| Formula | Symmetry | Case | Method | Remark | Result |
|---|---|---|---|---|---|
| RuRhCo3 | Cm | - | r²SCAN | - | electronic DOS in a window of about ±0.4 eV centered on the Fermi energy 0.974 states/eV per atom; near-E_F spin polarization -28.93 %; maximum site-projected spin moment 2.064 μ_B |
| CrPd6Sn | P4/mmm | neutral Sn vacancy, 32-atom cell | BLYP | - | electronic DOS in a window of about ±0.4 eV centered on the Fermi energy 1.053 states/eV per atom; near-E_F spin polarization 37.10 %; net spin magnetic moment per cell 11.44 μ_B; maximum site-projected spin moment 3.006 μ_B |
| BaAu | Pnma | substitutional Zn impurity at the Au site, 1 in 16 | HSE06 | - | electronic DOS in a window of about ±0.4 eV centered on the Fermi energy 0.566 states/eV per atom |
| Ru7Co5 | P3m1 | substitutional Fe impurity at the Ru site (site 5 of 7), 4.76% Fe | PBEsol | not the ground state | electronic DOS in a window of about ±0.4 eV centered on the Fermi energy 1.091 states/eV per atom; near-E_F spin polarization -7.01 %; net spin magnetic moment per cell 18.41 μ_B; maximum site-projected spin moment 1.450 μ_B |
| Ti3Ni2Au3 | P-62m | substitutional Ta impurity at the Ti site, 1 in 9 | TASK | doubtful: the average over energy may be far from the value at the Fermi level itself, and can even change the other way | electronic DOS in a window of about ±0.4 eV centered on the Fermi energy 0.714 states/eV per atom |
| Hf2Zr2MoC5 | R3m | neutral vacancy on the C sublattice (site 4 of 5), 30-atom cell | r2SCAN+D3(BJ)-ATM | - | electronic DOS in a window of about ±0.4 eV centered on the Fermi energy 0.222 states/eV per atom |
| Pd5Ag2 | C2/c | - | r2SCAN+SOC | - | electronic DOS in a window of about ±0.4 eV centered on the Fermi energy 1.222 states/eV per atom |
| AgP2F12 | - | substitutional As impurity at the P site in a sheet, 1 in 6 | LDA | doubtful: the average over energy may be far from the value at the Fermi level itself, and can even change the other way | electronic DOS in a window of about ±0.4 eV centered on the Fermi energy 0.218 states/eV per atom |
| Sc4Al2As5Se | P1 | - | AM05 | - | electronic DOS in a window of about ±0.4 eV centered on the Fermi energy 0.343 states/eV per atom |
| CuGe2As3 | Cm | - | r2SCAN+SOC | - | electronic DOS in a window of about ±0.4 eV centered on the Fermi energy 0.106 states/eV per atom |
| Fe3Al | Fm-3m | substitutional Cr impurity at the Fe site (next to 8 Fe), 1 in 24 | r²SCAN | doubtful | electronic DOS in a window of about ±0.4 eV centered on the Fermi energy 0.836 states/eV per atom; near-E_F spin polarization -56.84 %; net spin magnetic moment per cell 52.96 μ_B; maximum site-projected spin moment 2.773 μ_B |
| Mn3SiGe | R-3m | - | r²SCAN | - | electronic DOS in a window of about ±0.4 eV centered on the Fermi energy 0.561 states/eV per atom; near-E_F spin polarization -43.30 %; maximum site-projected spin moment 2.767 μ_B; mixing energy relative to Mn3Ge2 and Mn3Si2 in the R-3m structure -3.357 meV per atom |
| Ni3Si4 | C2/m | - | GAM | - | electronic DOS in a window of about ±0.4 eV centered on the Fermi energy 0.293 states/eV per atom |
| Mg4YPt2 | P42/mnm | substitutional In impurity at the Mg site, 1 in 32 | PBEsol | - | electronic DOS in a window of about ±0.4 eV centered on the Fermi energy 0.521 states/eV per atom |
| HfCoGe2 | P4/nmm | Ti substituting for Hf, 1 in 8 | r2SCAN+SOC | - | electronic DOS in a window of about ±0.4 eV centered on the Fermi energy 0.484 states/eV per atom |
| Hf5TaC4N2 | P-3m1 | neutral N vacancy, 36-atom cell | r²SCAN | - | electronic DOS in a window of about ±0.4 eV centered on the Fermi energy 0.176 states/eV per atom |
| Y4Cu2ZnGa | R-3m | substitutional Sn impurity at the Ga site, 1 in 4 | r2SCAN+SOC | - | electronic DOS in a window of about ±0.4 eV centered on the Fermi energy 0.685 states/eV per atom |
| TiIr2Cu | P4/mmm | Zn substituting for Cu, 1 in 8 | PBEsol | - | electronic DOS in a window of about ±0.4 eV centered on the Fermi energy 0.678 states/eV per atom |
| Hf2Zr3Se7Te3 | P1 | - | rVV10 | - | electronic DOS in a window of about ±0.4 eV centered on the Fermi energy 0.232 states/eV per atom |
| Sr2AgZn4Ga3 | C222 | Hg substituting for Ga (5-fold site), 1 in 9 | PBEsol | - | electronic DOS in a window of about ±0.4 eV centered on the Fermi energy 0.420 states/eV per atom |
| Ca3Pt6PdB2 | C2/m | substitutional Au impurity at the Pt site, 1 in 18 | MS-B86bl | - | electronic DOS in a window of about ±0.4 eV centered on the Fermi energy 0.242 states/eV per atom |
| Ni3In | Pm-3m | - | HSE06 | - | electronic DOS in a window of about ±0.4 eV centered on the Fermi energy 0.316 states/eV per atom; near-E_F spin polarization -14.07 %; maximum site-projected spin moment 0.563 μ_B |
| Zr2VMnGe2 | P-4m2 | - | r²SCAN | doubtful | electronic DOS in a window of about ±0.4 eV centered on the Fermi energy 0.481 states/eV per atom; near-E_F spin polarization -1.56 %; maximum site-projected spin moment 3.356 μ_B |
| Co6Ni3Cu | Amm2 | neutral vacancy on the Co sublattice (next to 7 Co, 1 Cu and 4 Ni), 30-atom cell | PBEsol | - | electronic DOS in a window of about ±0.4 eV centered on the Fermi energy 1.034 states/eV per atom; near-E_F spin polarization -66.32 %; net spin magnetic moment per cell 34.02 μ_B; maximum site-projected spin moment 1.755 μ_B |